Computed values

tetragonal Ti4CuAg in P4/mmm, tetragonal by HISS => theoretical band-gap energy 0.00 eV
cubic Sn6SiO8 in F-43m, cubic, P = 10 GPa by HSE => theoretical band-gap energy 1.16 eV
tetragonal ZrMn2As2 in I4/mmm, tetragonal by r²SCAN => magnetic moment per atom 1.31 μ_B/atom
orthorhombic SrCu2O4 in Pmna, orthorhombic by PET-OMAD-S (machine-learned potential) => modulus of rigidity (Hill average) 31.99 GPa, Young's modulus (Voigt–Reuss–Hill average) 83.99 GPa, Poisson's ratio (Hill) 0.313, isotropic aggregate V_P 4.911 km/s, transverse sound velocity v_t of the polycrystalline aggregate 2.564 km/s, elastic Debye temperature θ_D 357.9 K
Pb3Zn2SeSTe3 in Cm by HSE => theoretical direct band gap 1.521 eV
tetragonal ScZr3Sn2 in P-4m2, tetragonal by r²SCAN => enthalpy of formation -0.52 eV per atom
cubic Na2Rh in Fm-3m, cubic by r²SCAN => volume 27.5 Å³/atom
rhombohedral Bi2Sn3As6 in R3m, rhombohedral by HSE => average DOS within approximately ±0.4 eV of the Fermi level 0.203 states/eV per atom
tetragonal MgAlIn2 in I-4m2, tetragonal, (001) plane strained biaxially by -1.5% by MACE-MPA-0 (machine-learned potential) (remark: without LO-TO splitting) => highest Γ-point phonon frequency 185 cm-1
BaSrAg2P2 in P-3m1, -2.4% biaxial strain in the (0001) plane by GGA-PBEsol (remark: without LO-TO splitting) => highest Γ-point phonon frequency 273 cm-1
cubic Co2LiSn in Fm-3m, cubic, lattice fixed to that of Co2FeSn by rMS-RPBEl => average DOS within approximately ±0.2 eV of the Fermi level 0.479 states/eV per atom, Fermi-surface average of v_F 4.772 10⁵ m/s, largest local magnetic moment (spin contribution) 0.000 μB
tetragonal ordered Ga0.4Al0.6N in I4/mmm, tetragonal, P = 2 GPa by r²SCAN (remark: doubtful: the result may have an error that comes from the set-up or the analysis) => lowest optical phonon frequency at Γ (imaginary shown as negative) 133.0 cm-1
tetragonal LuScV2O8 in I-4, tetragonal by r²SCAN => volume 10.9 Å³/atom
rhombohedral NaAuH2 in R-3m, rhombohedral by GGA-PBEsol => enthalpy of formation -0.16 eV per atom
rhombohedral Ga3AlBP5 in R3m, rhombohedral, -0.75% uniaxial deformation along [11-20] by HSE => mean lateral strain ε_lat 0.166 %
tetragonal SrCaLa4In2N2 in I4/mmm, tetragonal by HSE => volume 26.9 Å³/atom
Y3PdAg2 in P4/mmm by r²SCAN => out-of-plane (c-axis) ρλ product 12.40 10⁻¹⁶ Ω m²
tetragonal Ti2MoGa in P4/mmm, tetragonal, lattice fixed to that of Ti2MoAl by GGA-PBEsol => average DOS within approximately ±0.2 eV of the Fermi level 0.674 states/eV per atom, Fermi-surface average of v_F 3.544 10⁵ m/s
AuCd5 in P-62m by GGA-PBEsol => resistivity–mean free path product in the basal plane 14.69 10⁻¹⁶ Ω m², out-of-plane (c-axis) ρλ product 11.80 10⁻¹⁶ Ω m², Poisson's ratio (Hill) 0.347, isotropic aggregate V_P 3.314 km/s, transverse sound velocity v_t of the polycrystalline aggregate 1.605 km/s, elastic Debye temperature θ_D 199.6 K
Ti2Rh in I4/mmm, -2.4% biaxial strain in the (001) plane by LAK => Fermi-surface average of v_F 4.549 10⁵ m/s, strain energy per atom 16.98 meV per atom, average in-plane stress (tensile positive) -7.157 GPa
tetragonal Au2ZrAl in P4/mmm, tetragonal by GGA-PBEsol => enthalpy of formation -0.54 eV per atom
monoclinic CsRbSb2F8 in C2, monoclinic by TASK => electron band mass 1.77 m₀
trigonal ZrHf2SSe5 in P3m1, trigonal by r²SCAN+D3(BJ) => electron band mass 0.52 m₀
Cu3Au-type Ni3Sn by AM05 (remark: without LO-TO splitting) => highest Γ-point phonon frequency 265 cm-1